Within GGA-PBEsol, Ir$_{4}$CuPd$_{5}$ (P2/m, no. 10) is found to have a volume of 14.1 Å^3/atom.